Calculated properties

| formula | space group | method | result |
|---|---|---|---|
| aluminum molybdenum sulfide (AlMo<sub>4</sub>S<sub>8</sub>) | #216 | r²SCAN | elastic stiffness C11 161 GPa; elastic stiffness C12 67.1 GPa; elastic stiffness C44 60.7 GPa |
| chromium nickel antimonide (CrNi<sub>5</sub>Sb) | #123 | r²SCAN | Cr-site μ<sub>spin</sub> magnitude (incl. SOC) 2.50 μ_B; total spin moment M<sub>spin</sub> with spin–orbit coupling (SOC) 2.90 μB per formula unit |
| manganese hafnium titanium oxide (Mn<sub>2</sub>HfTiO<sub>6</sub>) | #146 | r2SCAN+U | density-of-states mass of conduction electrons 12 m_e; N<sub>C</sub> (300 K) 1.1e+21 per cm³; energy separation to the next conduction band of the same spin 0.00 eV; E<sub>CBM</sub>(opposite spin) − E<sub>CBM</sub> 0.07 eV; hole mass 5.9 m_e; m<sub>h</sub>* (DOS) 6.6 m_e |
| intermetallic Sc<sub>2</sub>AuZn | #123 | r²SCAN | Fermi-level density of states 0.54 per eV per atom |
| C<sub>19</sub>H<sub>14</sub>FN<sub>3</sub>O<sub>3</sub> | #2 | r2SCAN+rVV10 | E<sub>hull</sub> 359 meV per atom; cohesive energy (E<sub>coh</sub>) 5.16 eV atom⁻¹; volumetric mass density 1.51 g/cm^3 |
| C<sub>14</sub>H<sub>12</sub>Cl<sub>2</sub>N<sub>2</sub>O<sub>2</sub>Os | #15 | r2SCAN+rVV10 | d<sub>NN</sub>(H–C) 1.08 angstrom; d<sub>NN</sub>(C–O) 1.15 angstrom; d<sub>NN</sub>(N–C) 1.34 angstrom; minimum C–C interatomic distance 1.38 angstrom; d<sub>NN</sub>(Os–C) 1.86 angstrom; d<sub>NN</sub>(Os–Cl) 2.41 angstrom |
| barium strontium antimonide (Ba<sub>2</sub>Sr<sub>3</sub>Sb<sub>3</sub>) | #193 | r2SCAN+rVV10 | formation energy -1.22 eV atom⁻¹ |
| zirconium iron silicide (Zr<sub>4</sub>Fe<sub>4</sub>Si<sub>7</sub>) | #139 | r²SCAN | imaginary part of the interband dielectric function at 3 eV 15; imaginary part of the interband dielectric function at 5 eV 12 |
| copper indium aluminum telluride (Cu<sub>2</sub>InAlTe<sub>4</sub>) | #82 | r2SCAN+rVV10 | number of electrons in occupied 3d states per Cu atom 9.8; occupied Cu 3d band center relative to the valence band maximum -2.17 eV; number of electrons in occupied 5s states per In atom 1.2; occupied In 5s band center relative to the valence band maximum -6.43 eV; number of electrons in occupied 5p states per In atom 1.7; number of electrons in occupied 3p states per Al atom 1.8 |
| Eu(OH)<sub>2</sub>·H<sub>2</sub>O | #11 | r²SCAN | resistivity × MFP, worst axis 401 ×10⁻¹⁶ Ω m²; current spin polarization 9 % |
| magnesium iron arsenide (MgFeAs) | #129 | r²SCAN | formation energy -0.41 eV atom⁻¹ |
| Fe2CoRuP2 | Pmc21 | r²SCAN | plasma frequency ω<sub>p</sub> 2.25 eV; root mean square (RMS) electron velocity on the Fermi surface 2.03 ×10⁵ m/s; ρλ 23.1 ×10⁻¹⁶ Ω m²; lowest plasma frequency ω<sub>p</sub> 1.84 eV; plasma frequency along the direction where it is highest 2.64 eV; best-axis ρλ 18.5 ×10⁻¹⁶ Ω m² |
| TiFe2Pt3 | Pmmm | r²SCAN | computed electronic band gap 0.00 eV |
| magnesium chromium germanide (MgCr<sub>6</sub>Ge<sub>6</sub>) | #38 | r²SCAN | shear modulus 74.1 GPa; Young's modulus (Y) 174 GPa; Poisson's ratio σ 0.17; volumetric mass density 6.39 g/cm^3; hydrostatic bulk modulus 86.6 GPa; A^U 0.15 |
| barium niobium sulfide (BaNbS<sub>3</sub>) | #194 | r²SCAN | absolute value of the nuclear quadrupole coupling constant of niobium 101 MHz; highest nuclear quadrupole resonance frequency of niobium 16.8 MHz; S-site V<sub>zz</sub> 0.50 ×10²¹ V/m²; S quadrupolar asymmetry parameter η<sub>Q</sub> 0.29; absolute value of the nuclear quadrupole coupling constant of sulfur 0.840 MHz; highest nuclear quadrupole resonance frequency of sulfur 0.426 MHz |
| Sr4Nb3MoO12 | Im-3m | r2SCAN+U | shear modulus 85.5 GPa; Young's modulus (Y) 221 GPa; Poisson's ratio σ 0.29; volumetric mass density 5.76 g/cm^3; hydrostatic bulk modulus 179 GPa; A^U 0.43 |